Calculated properties

Within DFT-r2SCAN, tetragonal Nb-Mo-Ni compound Nb$_6$MoNi (I4/mmm) is found to have an elastic constant (C11) of 278 GPa, an elastic constant (C12) of 168 GPa, an elastic constant (C13) of 140 GPa, an elastic constant (C33) of 273 GPa, an elastic constant (C44) of 59.1 GPa and an elastic constant (C66) of 52.7 GPa.
Within r2SCAN+rVV10, AuAsS (Pca21) is found to have an elastic constant (C44) of 44.1 GPa, an elastic constant (C55) of 8.4 GPa and an elastic constant (C66) of 5.1 GPa.
orthorhombic zirconium titanium nitride ZrTiN (Pmmn) was studied in DFT-r2SCAN, where its elastic constant (C11) equals 326 GPa, its elastic constant (C12) equals 102 GPa, its elastic constant (C13) equals 71.2 GPa, its elastic constant (C22) equals 385 GPa, its elastic constant (C23) equals 120 GPa and its elastic constant (C33) equals 215 GPa.
Within DFT-r2SCAN, tetragonal Ba-Ag-Al compound BaAg$_4$Al$_4$ (P4$_2$/nmc) is found to have an elastic constant (C11) of 80.4 GPa, an elastic constant (C12) of 66.2 GPa, an elastic constant (C13) of 53.3 GPa, an elastic constant (C33) of 142 GPa, an elastic constant (C44) of 15.2 GPa and an elastic constant (C66) of 34.1 GPa.
monoclinic copper iron gold oxide CuFeAu$_2$O$_6$ (C2/c) was studied in r2SCAN+U, where its elastic constant (C11) equals 256 GPa, its elastic constant (C12) equals 112 GPa, its elastic constant (C13) equals 115 GPa, its elastic constant (C22) equals 153 GPa, its elastic constant (C23) equals 98.9 GPa and its elastic constant (C33) equals 251 GPa.
triclinic C$_{28}$H$_{22}$N$_4$O$_2$ (P$\bar{1}$) was studied in r2SCAN+rVV10, where its elastic constant (C11) equals 17.0 GPa, its elastic constant (C12) equals 14.3 GPa, its elastic constant (C13) equals 4.6 GPa, its elastic constant (C22) equals 21.4 GPa, its elastic constant (C23) equals 7.7 GPa and its elastic constant (C33) equals 38.8 GPa.
tetragonal scandium gold germanide Sc$_2$AuGe$_2$ (P4/mbm) was studied in DFT-r2SCAN, where its elastic constant (C11) equals 160 GPa, its elastic constant (C12) equals 90.2 GPa, its elastic constant (C13) equals 73.7 GPa, its elastic constant (C33) equals 167 GPa, its elastic constant (C44) equals 73.3 GPa and its elastic constant (C66) equals 55.0 GPa.
Within DFT-r2SCAN, hexagonal Zr-In-Bi compound Zr$_5$InBi$_3$ (P6$_3$/mcm) is found to have an elastic constant (C11) of 180 GPa, an elastic constant (C12) of 72.5 GPa, an elastic constant (C13) of 52.1 GPa, an elastic constant (C33) of 217 GPa and an elastic constant (C44) of 48.5 GPa.
Within DFT-r2SCAN, rhombohedral gallium titanium vanadium selenide GaTiV$_3$Se$_8$ (R3m) is found to have an elastic constant (C11) of 116 GPa, an elastic constant (C12) of 35.4 GPa, an elastic constant (C13) of 31.2 GPa, an elastic constant (C33) of 121 GPa, an elastic constant (C44) of 33.9 GPa and an elastic constant (C14) of 7.1 GPa.
Within DFT-r2SCAN, orthorhombic Er-Ni-Al compound Er$_2$Ni$_2$Al (Immm) is found to have an elastic constant (C44) of 24.3 GPa, an elastic constant (C55) of 38.8 GPa and an elastic constant (C66) of 60.8 GPa.
monoclinic O7 Si2 V1 Zr1 (C2) was studied in r2SCAN+U, where its elastic constant (C46) equals 19.7 GPa.
orthorhombic F1 O1 Y1 (Pbca) was studied in DFT-r2SCAN, where its elastic constant (C44) equals 54.6 GPa, its elastic constant (C55) equals 51.1 GPa and its elastic constant (C66) equals 52.3 GPa.